TASK run on near-interface As dangling bond back-bonded to one Al, one Ga and one In in Al2O3/As-terminated In0.5Ga0.5As(001), interface 2: In0.5Ga0.5As(001)/Al2O3, lower In0.5Ga0.5As face, As termination, 0.8 Å into In0.5Ga0.5As (remark: one site in one model; shallow levels aren't counted; the defect moves or rebonds away from this site) finished: stable charge with the Fermi level at the VBM of In0.5Ga0.5As = 1 e, stable charge with the Fermi level at the CBM of In0.5Ga0.5As = -1 e